Calculated properties

| Formula | Case | Method | Remark | Mean ICOHP for Br-Ir pairs where the added Br binds to 2 Ir [eV] | Average covalent bond order ICOBI between Br and Ir for newly added Br bonded to 2 Ir |
|---|---|---|---|---|---|
| initially bare Ir(100), after adsorbing 13.6 Br per nm² | 1.18 nm² cell | r2SCAN+rVV10 | a rebuilt layer, which a real surface needn't reach; from a provisional projection | -2.33 | 0.39 |